First-principles data

Crystal & System & Functional & Nearest-neighbour Ru–S distance, charge state +2 [Å] & Δr(Ru) from the lattice site, q = +2 [Å] & Nearest-neighbour Ru–S distance, charge state 0 [Å] & Δr(Ru) from the lattice site, q = 0 [Å] \\
\hline
hexagonal CdS & substitutional Ru on the Cd site & HSE06 & 2.24 & 0.02 & 2.45 & 0.02 \\